Computed values

crystal & method & remark & result \\
\hline
an O vacancy in amorphous In-Zn oxide (In:Zn = 1:3) & HSE06 + transition-state theory with r2SCAN prefactors & a learned potential made the glass; not checked against measurements & standard deviation over samples of the activation energy of the defect's diffusivity (charge +2, 100 to 400 °C) 0.20 eV \\
interstitial H in amorphous In-Sn oxide (In:Sn = 5:1) & HSE06 + transition-state theory with r2SCAN prefactors & a learned potential made the glass; the activation energy is too high, to judge by measurements on In-Ga-Zn oxides & standard deviation over samples of the activation energy of the defect's diffusivity (charge +1, 100 to 400 °C) 0.11 eV \\